First-principles data

Nb2TiRe in P2/m / DFT (PBEsol) / density of states within about 0.2 eV of the Fermi level 1.026 states/eV per atom / mean Fermi velocity 4.029 10⁵ m/s